orthorhombic Mg₂VO₃ in Immm, No. 71; r2SCAN+U+rVV10; net moment: 0.00 μB per atom
rhombohedral Ba₂LaSbO₆ in R3̄, No. 148; HSE06 hybrid DFT; calculated band gap: 5.94 eV